Simulation summary

1. BaRh₂Sn in No. 194, (10-10)-oriented surface, 11.8 Å thick layer: HISS work function 3.08 eV
2. Cd₃Zn₄Se₇ in No. 146, Hg_Cd defect, 1 out of 6: LDA (remark: doubtful: it includes the strain energy of another functional's geometry) substitution energy 0.68 eV
3. Co₃PdNi₃ in No. 107: MACE-MPA-0 (machine-learned potential) cell volume per atom 11.7 Å³ per atom
4. VIr₈, (110) thin film, approximately 11 Å thick, {100} in cubic notation, with cobalt replacing the outermost iridium: PBEsol computed bandgap energy 0.00 eV
5. Ag3ZnAl6 in P-3m1, neutral Al-on-Ag antisite (site 2 of 2), 40-atom cell: r2SCAN mean outward displacement of first-shell atoms from the defect site 0.003 Å, largest displacement of a host atom 0.051 Å
6. Ag₇Cu₃ in No. 123, (101)-oriented surface, 8.5 Å thick layer: r2SCAN mean nearest-neighbour distance 2.668 Å, film thickness (nucleus to nucleus) 7.625 Å, shortest interatomic distance 2.412 Å
7. SrMgSe2 in R-3m: optB88-vdW computed largest gap near EF 2.291 eV, computed E_gap (HOMO-LUMO) 2.291 eV
8. Pt5Au4 in I4/mmm: r2SCAN+SOC formation energy from the elements 0.05 eV per atom
9. Co₃Cu₄Ni in No. 6: PBEsol crystallographic density Dx 9.362 g/cm^3, mean nearest-neighbour distance 2.443 Å, cell length a 4.993 Å, b 3.502 Å, lattice constant c 5.488 Å, interaxial angle β in the conventional cell 115.1 °
10. Pd6Sb2P in P31m, neutral Sb-on-Pd antisite (12-fold site), 27-atom cell, from the pure elements: OFR2 (remark: doubtful: it includes the strain energy of another functional's geometry) formation enthalpy 1.12 eV
11. CaTi₂O₄ in No. 63, Ag_Ca defect, 1 out of 6: GFN1-xTB (tight binding) average DOS within approximately ±0.4 eV of the Fermi level 0.898 states/eV per atom
12. Ta₂Nb₄MoW₅ in No. 8: PBEsol average DOS within approximately ±0.4 eV of the Fermi level 0.706 states/eV per atom, excess enthalpy over a mechanical mixture of P2/m TaNb₂Mo₃ and P2/m TaNb₂W₃ -0.686 meV atom⁻¹
13. Pt₃Sb₂ in No. 72, (010)-oriented surface, 11.0 Å thick layer: HSE06 computed bandgap energy 0.00 eV
14. ULa₂O₆ in No. 164: HISS+SOC computed direct gap Eg,dir 3.895 eV
15. KTlCdSnTe4 in I222: PBEsol cell volume per atom 31.9 Å³ per atom
16. ZnSe, C_Se defect, with 6.25% carbon: HSE06 (remark: doubtful: the cells may be in different spin or electronic states, so their differences needn't come from the stated change) computed largest gap near EF 2.213 eV, net μ_spin per cell 0.250 μB, largest on-site spin moment 0.070 μB [experiment: undoped ZnSe (sphalerite, F-43m): band gap 2.58 eV (at Γ)]
17. Mg2MnI6 in P-31m: PBEsol+DMFT largest long-lived d-shell local moment in the paramagnetic state 4.869 μB, largest instantaneous d-shell magnetic moment 4.882 μB
18. NiAlNO in No. 129, (100)-oriented surface, 7.1 Å thick layer: HSE06 average DOS within approximately ±0.2 eV of the Fermi level 0.205 states/eV per atom
19. MgCuSb in No. 186: MS0 average DOS within approximately ±0.2 eV of the Fermi level 0.144 states/eV per atom
20. V₆RhCo in No. 200, Ni_Co defect, 1 out of 4: HSE06 substitution energy -0.30 eV
21. In₆Ga₂Te₃Se₃S₂ in No. 8: PBE0-1/3 (remark: doubtful: it includes the strain energy of another functional's geometry) excess enthalpy over a mechanical mixture of R3m In₃GaSe₃S and R3m In₃GaTe₃S 4.176 meV atom⁻¹
22. TiTaFeCo in F-43m, neutral Ta-on-Co antisite, 32-atom cell: PBEsol (remark: doubtful) net μ_spin per cell 10.19 μB
23. HfMoGe in No. 62, (001)-oriented surface, 4.1 Å thick layer: PET-OMat-S (machine-learned potential) E_surf 2.08 J m⁻²
24. Ta2CrMn3 in R-3m, V substituting for Ta, 1 in 8: r2SCAN+rVV10 (remark: doubtful) average DOS within approximately ±0.4 eV of the Fermi level 0.752 states/eV per atom, spin polarization ratio near the Fermi energy 25.31 %, net μ_spin per cell 18.18 μB, largest on-site spin moment 2.291 μB
25. Sc₃BiTe₂ in No. 139: r2SCAN+D3(BJ)-ATM computed bandgap energy 0.00 eV
26. BaPtAl2 in R3m, (11-20) surface, 10.9 Å film: r2SCAN E_surf 0.85 J m⁻²
27. Zr₃Ir₂NiZnAl₂ in No. 38, (010)-oriented surface, 18.3 Å thick layer: r2SCAN E_surf 2.30 J m⁻²
28. La3Pt3Ge in P-1, Zn substituting for Ge, 1 in 4: PBEsol cell length a 4.229 Å, b 5.889 Å, lattice constant c 14.05 Å, ⟨dNN⟩ (dopant site, 4-fold coordination) 2.637 Å, atomic volume change ΔΩ/Ω0 -0.099 %
29. SnGeSi4 in I-4m2, (100) surface, 4.0 Å film, hydrogen-capped: HSE06 computed bandgap energy 2.21 eV
30. MnAlSi in No. 107, (110)-oriented surface, 6.4 Å thick layer: PBEsol largest on-site spin moment 1.841 μB
31. Ag₁₁CuSn₃Sb in No. 25, V_Sn[0] defect (next to 12 Ag), supercell of 32 atoms: PBEsol average DOS within approximately ±0.4 eV of the Fermi level 0.287 states/eV per atom
32. Cu₃O₂F₂ in No. 14, (010)-oriented surface, 12.0 Å thick layer: r2SCAN (remark: doubtful: two programs disagree under PBEsol) largest on-site spin moment 0.701 μB